Calculated properties

AgAu3Sb4Te4 (Cm, No. 8)
functional: DFT-PBEsol
ΔEf: -0.01 eV/atom

Sr3Au4Cu2 (C2/m, No. 12), (001) slab, thickness t = 8.4 Å
functional: HSE12s
calculated energy band gap: 0.00 eV

PdAgF6 (P-1, No. 2), O dopant on a F site (site 1 of 6), 1/36 substitution
functional: DFT-HSE06
remark: doubtful: it includes the strain energy of another functional's geometry
energy of substitution: 2.31 eV

Ca3Pd2As4 (C2/m, No. 12), (110) slab, thickness t = 8.1 Å
functional: rMS-RPBEl
near-Fermi-level density of states (DOS, window half-width ≈ 0.2 eV): 0.360 states/eV per atom

Pb2Sn2SeTe3 (R-3m, No. 166), (10-10) slab, thickness t = 5.1 Å
functional: DFT-HSE06
E_vac − E_CBM: 3.98 eV

Sr2RuPt3Ge4 (P-4m2, No. 115), neutral interstitial Pt, supercell of 30 atoms
functional: DFT-PBEsol
near-Fermi-level density of states (DOS, window half-width ≈ 0.4 eV): 0.399 states/eV per atom

Ba3Mg2Zn (P4/mmm, No. 123), Cd dopant on a Zn site, 1/4 substitution
functional: DFT-HSE06
energy of substitution: -0.34 eV

Li2RuSnO6 (Pnn2), (100) surface, 4.9 Å film
functional: PBEsol+DMFT
max. long-lived d moment (PM state): 0.274 Bohr magnetons
maximum instantaneous local moment of a d shell: 1.556 Bohr magnetons

cubic TiS2 (Fd-3m, No. 227), Ba dopant on a Ti site, 1/16 substitution
functional: r2SCAN+SOC
remark: doubtful: it includes the strain energy of another functional's geometry
energy of substitution: 2.51 eV

ZnMoO4 (P2/c, No. 13), Ge dopant on an O site (2-fold site), 12.5% Ge substitution
functional: TM
net spin magnetisation per cell: 2 Bohr magnetons
largest local spin magnetic moment μ_spin: 1.448 Bohr magnetons

NbW4Mo (P3m1)
functional: DFT-HSE06
near-Fermi-level density of states (DOS, window half-width ≈ 0.2 eV): 0.290 states/eV per atom

Co2HfSi2 (I4/mmm), Fe substituting for Co, 1 in 10
functional: r2SCAN+rVV10
near-Fermi-level density of states (DOS, window half-width ≈ 0.4 eV): 0.457 states/eV per atom